Compound  Symmetry  System  Theory  V/N [Å^3/atom]
IrCo3GeSi3  #146  at 7.5 GPa  SevenNet-l3i5 (machine-learned potential)  12
Sc3AlN4  #221  -  LDA  10